DFT results

Q: What does r²SCAN give for Pt8Ni2Ge (C2/m)?
A: The sizes of spin moments (with spin-orbit coupling, Ni) is 1.05 μB and the net spin moment (with spin-orbit coupling) is 3.31 μB per formula unit.

Task: estimate the r²SCAN result for Hf4Au2CN (P-3m1).
Answer: absorption of a small sphere in water (400 to 700 nm) 18 μm²/μm³ and absorption of a small sphere in water (700 to 1350 nm) 6.2 μm²/μm³

Q: What does r2SCAN+rVV10 give for CeI2Br2 (C2/c)?
A: The volume is 40 Å³ per atom.

Task: estimate the r2SCAN+rVV10 result for Cs2Pm2US6 (C2/m).
Answer: field gradient Vzz (Cs) -12.0 ×10²¹ V/m², field gradient's asymmetry (Cs) 0.11, quadrupole coupling size (Cs) 0.999 MHz and highest NQR line (Cs) 0.214 MHz

Q: What does r²SCAN give for Ru2ScSr3O9 (P-3m1)?
A: The formation energy is -2.5 eV per atom.

Q: What does r²SCAN give for CuPd2W (P4/mmm)?
A: The bulk modulus is 214 GPa.

Q: What does r²SCAN give for Gd2GeO5 (Pnma)?
A: The shear modulus is 70.8 GPa, the Young's modulus is 183 GPa, the Poisson ratio is 0.29, the density is 7.14 g/cm³, the hydrostatic bulk modulus is 145 GPa and the universal anisotropy index is 0.26.
Measurements on Gd2GeO5 (P21/c) find a density of 7.07 g/cm³.

Q: What does r2SCAN+rVV10 give for In2Cs2Cl5 (Imma)?
A: The band centre from the Fermi level (filled shells, Cl 3p) is -4.63 eV.

Q: What does r2SCAN+rVV10 give for TlSe-type GaInSe2?
A: The colour CIELAB (L*) is 68, the colour CIELAB (a*) is 0.00, the colour CIELAB (b*) is -1 and the colour CIELAB (C*) is 1.

Task: estimate the r²SCAN result for PtPd3Mn2 (Cmmm).
Answer: calculated band gap 0.0 eV

Q: What does r²SCAN give for Zr4TiRu5 (P4/mmm)?
A: The shear modulus is 90.4 GPa, the Young's modulus is 235 GPa, the Poisson ratio is 0.30, the density is 9.11 g/cm³, the hydrostatic bulk modulus is 198 GPa and the universal anisotropy index is 0.47.

Task: estimate the r2SCAN+rVV10 result for C6H5AsN2S2 (P-1).
Answer: electrons per atom (filled shells, As 4p) 2.5, band centre from the valence band top (filled shells, As 4p) -3.54 eV, electrons per atom (filled shells, N 2p) 3.7, band centre from the valence band top (filled shells, N 2p) -4.10 eV, electrons per atom (filled shells, S 3p) 3.4 and band centre from the valence band top (filled shells, S 3p) -4.20 eV